First-principles data

tetragonal ScCoC2 [P4/nmm, no. 129], face: (0 0 1) | r2SCAN | surface energy of the lowest termination of (001) 1.68 J/m² | work function of the lowest termination of (001) 3.47 eV
cubic Cr2Co21B6(111) slab [Fm-3m, no. 225] | r2SCAN | adsorption energy of H2O by r2SCAN -0.69 eV | adsorption energy of NH3 by r2SCAN -1.07 eV | adsorption energy of H2O less that of NH3 by r2SCAN 0.386 eV
Li2C2 [Immm] | HSE06 | calculated least direct gap 4.76 eV | density 1.36 g/cm³ | energy above competing phases 24 meV/atom; vs measured: density = 1.3 g/cm³ (orthorhombic)
orthorhombic V3GaO(001) slab [Cmcm, no. 63] | r2SCAN | surface energy 1.79 J/m2
hexagonal LaRhIn [P-62m, no. 189], v_La[0] defect, La-rich | r2SCAN | defect formation energy 3.40 eV
rhombohedral Sc3IrO6 [R-3, no. 148], Lu_Ir defect | the study of a defect (r2SCAN, against HSE06's band edges, with one trapped carrier's self-interaction removed) | defect's formation energy in mid-gap, under the growth that favours it -0.33 eV | defect's formation energy in mid-gap on its cheapest site, under the growth that favours it -0.33 eV
trigonal CsK2Ho(PO4)2(0001) slab [P-3m1, no. 164] | band alignment in G0W0 (on r2SCAN's bands) (remark: 4f levels left out) | ionisation energy by G0W0 at the most stable face 7.58 eV | electron affinity by G0W0 at the most stable face -0.85 eV
cubic Ta3Ru4Cu [Im-3m, no. 229] | r2SCAN | volume 14.9 Å³/atom
orthorhombic MnPd2 [Cmmm, no. 65] | r2SCAN | largest atomic moment 4.16 μB | magnetisation 0.00 T | size of the spin polarisation at Fermi level 0.00 % | lead of parallel spins over the best other order -58 meV per magnetic atom; vs measured: MnPd2 (orthorhombic, Pnma): ordered moment = 4 μB (powder, for Mn, sample with 32 at% Mn, neutron diffraction)
Mg7Sn [P-6m2] | r2SCAN | density 2.66 g/cm³ | energy above competing phases 54 meV/atom | cohesive energy 1.95 eV/atom | states at Fermi level 0.43 per eV per atom
triclinic Bi4Ta2O11(100) slab [P-1, no. 2] | r2SCAN | surface energy 0.55 J/m2
Hg4Te3S [P-4m2] | r2SCAN+rVV10 (remark: with most of the surface rearranged) | elongation of the equilibrium shape 1.15 | flatness of the equilibrium shape 1 | share of the equilibrium shape on its main form of face 56 % | mean surface energy of the equilibrium shape 0.22 J/m² | formation energy of a 5 nm particle -0.093 eV per atom